* ordered Hf0.25Ti0.75O2 (P2), +2.25% biaxial strain parallel to (001): r2SCAN0 calculated VBM–CBM gap 5.21 eV
* Si3Ge2Sn (P3m1): PBEsol V/N 23.2 A^3/atom
* InCuTe2 (P4/mmm): LDA electronic DOS in a window of about ±0.2 eV centered on the Fermi energy 0.464 states/eV per atom, ⟨v_F⟩ 7.448 10⁵ m/s, energy difference ΔE with respect to the I-42d phase 211.4 meV per atom
* BaTiGa4 (P6/mmm): PBE calculated VBM–CBM gap 0.00 eV
* GaBAsP (R3m): HSE06@PBE calculated lowest direct bandgap 2.009 eV
* FePd3 (Pmmn): MEAM (force field) lowest Γ-point phonon frequency excluding acoustic modes (imaginary reported as negative) 88.21 cm^-1
* zircon-type YAsO4 (I4_1/amd), uniaxially strained by +1.6% along [100], zero transverse strain: PET-MAD-S 1.6+D3(BJ) (machine-learned potential) strain energy E_s 2.470 meV per atom, uniaxial normal stress (compression negative) 3.687 GPa
* ordered Sn0.5Ge0.5O2, two-dimensional (2D) nanosheet, +0.8% uniaxial strain along the shortest lattice vector: rSCAN E_vac − E_CBM 5.42 eV
* Pt3IrSi4 (Pm), -0.75% biaxial strain parallel to (001): PBE unit-cell parameter a 5.500 angstrom, b 3.591 angstrom, lattice constant c 6.061 angstrom, mass per unit volume 12.35 g/cm3, average nearest-neighbor distance ⟨d_NN⟩ 2.422 angstrom, shortest Ir–neighbor distance in the first coordination shell 2.414 angstrom
* LaSi2NbO8 (I-4m2): PBEsol calculated VBM–CBM gap 2.37 eV
* AcN (P6_3mc), +1.5% biaxial strain parallel to (0001): TPSS V/N 25.0 A^3/atom
* YScInN3 (I4mm), -1% biaxial strain in the (100) plane: PBE lattice constant c 14.03 angstrom, mass per unit volume 6.180 g/cm3, average nearest-neighbor distance ⟨d_NN⟩ 2.268 angstrom, shortest In–neighbor distance in the first coordination shell 2.263 angstrom, distance from indium to the furthest atom in its first coordination sphere 2.522 angstrom, ε_zz (z normal to the (100) plane) 0.567 %
* CoCu (P-6m2): MACE-MPA-0 (machine-learned potential) (remark: without LO-TO splitting) highest optical phonon frequency at Γ 245 cm^-1
* Cr2MnO4 (F-43m), -1% biaxial strain parallel to (001): r2SCAN net magnetic moment μ 0.86 Bohr magnetons per atom; vs expt.: unstrained Cr2MnO4 (phase not stated): saturation moment per atom 0.171 μB (4.2 K, measured at 10 kOe)
* LaOBiS2, two-dimensional (2D) nanosheet, +0.8% in-plane biaxial strain: PBE average nearest-neighbor distance ⟨d_NN⟩ 2.535 angstrom, z_max − z_min of the atomic positions 11.10 angstrom, shortest S–neighbor distance in the first coordination shell 2.499 angstrom, distance from sulfur to the furthest atom in its first coordination sphere 2.900 angstrom
* Cu3Ag3Au2 (P4mm): PET-MAD-S 1.6 (machine-learned potential) (remark: without LO-TO splitting) highest optical phonon frequency at Γ 195 cm^-1